Computed values

Crystal & Method & Remark & Thermochemical reaction threshold ΔE(0 K) [eV] \\
\hline
electron attachment to an isolated SiH3(OCH2CF3) molecule with dissociation into neutral SiH3 and the OCH2CF3⁻ anion & ωB97M-V//ωB97X-D3(BJ) & not checked against measurements & 2.31 \\